r2SCAN+rVV10 predicts that a neutral Ag vacancy (site 3 of 3) in Pt7Ag5 [C2/m] (36-atom cell) has a density of states N(E) averaged over approximately EF ± 0.4 eV of 0.626 states/eV per atom.
DFT (LDA) predicts that a two-dimensional crystal of monoclinic Ti2ZrMoSe8 [C2/m, #12] (1-layer-thick film) (remark: doubtful) has a work function φ of 5.5 eV.
DFT (r2SCAN) gives the (11-20) surface plane of hexagonal Ba2TlPCl2 [P-6m2, #187] (6.7 Å thick film) a surface energy γ of 0.4 J/m².
DFT-PBEsol predicts that the (100) surface of CeIr2Ge2 [P4/nmm] (8.4 Å film) (remark: doubtful) has a density of states N(E) averaged over approximately EF ± 0.2 eV of 1.172 states/eV per atom.
DFT (r2SCAN) predicts that monoclinic Hf3Cd2HgGa6 [C2/m, #12] has a density of states N(E) averaged over approximately EF ± 0.4 eV of 0.302 states/eV per atom and an energy of mixing ΔE_mix (reference states: HfHgGa2 and HfCdGa2, both in space group P4/mmm) of -0.325 meV atom⁻¹.
DFT (LDA) gives the (110) surface plane of tetragonal V3Au2 [I4/mmm, #139] (8.6 Å thick film) a density of states N(E) averaged over approximately EF ± 0.2 eV of 0.785 states/eV per atom.
r2SCAN-L predicts that cubic CrRu [Pm-3m, #221] has a magnetization M of 1.0 μ_B/atom.
vdW-DF2 predicts that monoclinic Ti2VSe6 [C2/m, #12] has a volume per atom of 25 Å³ per atom.
hybrid DFT (HSE06) predicts that a substitutional lanthanum impurity at the calcium site (LaCa) in orthorhombic Ca2CuO3 [Immm, #71] (on 1 of 10 sublattice sites) (remark: doubtful: the run may have ended in a false, metastable or unconverged electronic or spin state) has a density of states N(E) averaged over approximately EF ± 0.4 eV of 0.122 states/eV per atom.
PBEsol+D3(BJ) gives orthorhombic InGa4PAs4 [Imm2, #44] a computed E_gap of 0.4 eV.
HSE06+D3(BJ) predicts that a substitutional phosphorus impurity at the selenium site (PSe) (site 4 of 4) in 6R-TaSe2 (with 25% phosphorus) has a density of states N(E) averaged over approximately EF ± 0.4 eV of 0.322 states/eV per atom.
DFT (r2SCAN) predicts that cubic Fr2ScAgCl6 [Fm-3m, #225] has a hole eff. mass (directional harmonic avg.) of 0.973 mₑ.
DFT (LDA) gives a neutral vacancy on the fluorine sublattice (VF) (site 4 of 4) in monoclinic Ge2OF4 [Cc, #9] (28-atom supercell) (remark: doubtful: the moment doesn't fit the electron count, so bands are partly filled on this k-mesh) a computed widest band gap in the vicinity of the Fermi level of 1.778 eV and a computed electronic gap between occupied and empty levels of 0.000 eV.
MN12-SX predicts that monoclinic Y3Sc2InN6 [Cm, #8] has a computed widest band gap in the vicinity of the Fermi level of 1.836 eV and a computed electronic gap between occupied and empty levels of 1.836 eV.
SCAN+rVV10 gives FePt2Au3 [Cm] a magnetization M of 0.6 μ_B/atom.
vdW-DF2 predicts that the (010) surface plane of monoclinic AuSnSbTe3 [P21/m, #11] (4.3 Å thick film) has an E_vac − E_VBM of 4.9 eV.